monoclinic TlRbLi2TeSe [Pm], -1.5% (001) biaxial strain | PBEsol | harmonic average of the effective mass of holes over crystal directions: 0.547 m0 | energy relative to the unstrained structure: 1.790 meV/atom | average in-plane stress (σxx + σyy)/2 (tensile > 0): -0.669 GPa
trigonal Mg3Hg2Zn3S8 [P3m1] | PBEsol | harmonic average of the effective mass of holes over crystal directions: 0.488 m0
monoclinic K6H2ClF3 [Cm] | PBEsol (remark: doubtful) | harmonic average of the effective mass of holes over crystal directions: 5.613 m0
monoclinic C6H21GaN3P [Cc] | r2SCAN+D3(BJ) (remark: doubtful) | harmonic average of the effective mass of holes over crystal directions: 5.390 m0
monoclinic C2H9N11O8 [C2/c] | r2SCAN+D3(BJ) (remark: doubtful: two programs disagree under rVV10) | harmonic average of the effective mass of holes over crystal directions: 6.664 m0
trigonal Cd2PbSe2Te [P3m1], in the Cd2HgSe2Te lattice | PBEsol | harmonic average of the effective mass of holes over crystal directions: 0.436 m0 | median optical transition energy E_med: 3.677 eV
monoclinic Rb3NaAu2Sb2 [Pm], in the K3NaAu2Sb2 lattice | HSE06 (remark: doubtful) | harmonic average of the effective mass of holes over crystal directions: 1.392 m0
tetragonal Cs2InCl5 [P4/mmm], +0.5% axial strain in the [100] direction | LDA (remark: doubtful) | harmonic average of the effective mass of holes over crystal directions: 1.829 m0
orthorhombic dinitrogen oxide (N2O) [Pnma], at a pressure of 2 GPa | r2SCAN+D3(BJ) (remark: doubtful) | harmonic average of the effective mass of holes over crystal directions: 3.192 m0
monoclinic C8H10N2 [P21/c], at a pressure of 2 GPa | non-SCC DFTB+LJ (tight binding) (remark: doubtful) | harmonic average of the effective mass of holes over crystal directions: 3.840 m0
trigonal zinc monoxide (ZnO) [P3m1] | rMS-RPBEl | harmonic average of the effective mass of holes over crystal directions: 0.406 m0 | median optical transition energy E_med: 6.304 eV [measured: ZnO (wurtzite, P63mc): hole mass 0.59 m_e]
monoclinic Pb2Cd2SSe3 [Cm], at a pressure of 1.5 GPa | WC | harmonic average of the effective mass of holes over crystal directions: 0.436 m0
CaAl2Te4 [I422] | LMBJ | harmonic average of the effective mass of holes over crystal directions: 0.553 m0
Zn3CrO6 [R3] | mBJ (remark: doubtful) | harmonic average of the effective mass of holes over crystal directions: 1.192 m0
orthorhombic ordered W0.75Mo0.25O3 [Pmm2], -1% (010) biaxial strain | PBEsol (remark: doubtful) | harmonic average of the effective mass of holes over crystal directions: 1.633 m0
CsSrP [P4/nmm] | r2SCAN+D4 | harmonic average of the effective mass of holes over crystal directions: 1.062 m0
hexagonal HgZnSSe [P63mc] | r2SCAN | harmonic average of the effective mass of holes over crystal directions: 0.197 m0 | median optical transition energy E_med: 4.674 eV
rhombohedral LiCa2AgCl6 [R3], at a pressure of 1 GPa | LAK (remark: doubtful) | harmonic average of the effective mass of holes over crystal directions: 4.037 m0
Sr3IrC3P2N [Pm] | PBEsol (remark: doubtful: the gap is so narrow that the bands may be inverted) | harmonic average of the effective mass of holes over crystal directions: 0.618 m0
rhombohedral TiSHBr [R3m], in the TiSHCl lattice | r2SCAN+D3(BJ) | harmonic average of the effective mass of holes over crystal directions: 1.540 m0 | median optical transition energy E_med: 4.351 eV
K3TeF [Pm-3m] | PBEsol | harmonic average of the effective mass of holes over crystal directions: 0.653 m0 | isotropic shear modulus μ (Hill approximation): 15.17 GPa | Young's modulus E in the Hill approximation: 37.23 GPa | C11: 46.13 GPa | C12: 11.01 GPa
AuScSe2 [P3m1] | PBEsol+U | harmonic average of the effective mass of holes over crystal directions: 0.331 m0
tetragonal CuAl2PSe2 [I-4m2] | MS-B86bl | harmonic average of the effective mass of holes over crystal directions: 0.531 m0
tetragonal HfSnO4 [P-4m2], at a pressure of 9 GPa | r2SCAN | harmonic average of the effective mass of holes over crystal directions: 1.541 m0